DFT results

PBEsol on HSE06 geometries predicts that Zr on Si's site next to interstitial O in alpha-quartz SiO2 (space group P3221) (charge +2, spin 1, about C1 symmetry, nucleus: O with 2 Si at 1.61 to 1.62 Å, 2.57 Å from the atom with the most spin) has a ¹⁷O isotropic hyperfine coupling constant of -1.41 MHz, an anisotropic ¹⁷O hyperfine coupling constant b (A∥ = a + 2b) of -2.14 MHz, an e²qQ/h for ¹⁷O of -5.08 MHz and an atomic spin population (Voronoi partitioning) of 0.022 electrons.
hybrid DFT (HSE06) gives the (V_{O} + Mg_{Hf}) complex in monoclinic HfO2 (charge +1, spin 1/2, on the O site with 3 Hf at a mean 2.08 Å, about C1 symmetry, nucleus: O with 1 Mg at 2.18 Å and 2 Hf at 2.18 to 2.28 Å, with the most spin) (remark: this charge is never the stable one) a ¹⁷O isotropic hyperfine coupling constant of -44.9 MHz, an anisotropic ¹⁷O hyperfine coupling constant b (A∥ = a + 2b) of -123 MHz, an e²qQ/h for ¹⁷O of -14.2 MHz, a ηQ of 0.10, an atomic spin population (Voronoi partitioning) of 0.828 electrons and a net s-electron spin within the atom's projector augmented-wave sphere of 0.012 electrons.
DD-PBE0 on HSE06 geometries gives Fe on Al's site in alpha-Al2O3 (space group R-3c) (charge 0, spin 5/2, about C3 symmetry, nucleus: O with 3 Al at 1.84 to 1.97 Å and 1 Fe at 1.92 Å, 1.92 Å from the atom with the most spin, mean of 3 alike) a ¹⁷O isotropic hyperfine coupling constant of -11.8 MHz, an anisotropic ¹⁷O hyperfine coupling constant b (A∥ = a + 2b) of -2.59 MHz, an e²qQ/h for ¹⁷O of 2.17 MHz and an atomic spin population (Voronoi partitioning) of 0.122 electrons.